Simulation summary

tin replacing nickel at a Σ5 (310)[001] symmetrical tilt boundary in CsCl-structured NiAl (number of solute atoms per unit GB area = 1.29 nm⁻²) was studied in RPBE (remark: not checked against measurements), where its segregation energy at the most favorable site relative to the corresponding bulk NiAl site, negative if segregating equals -1.67 eV.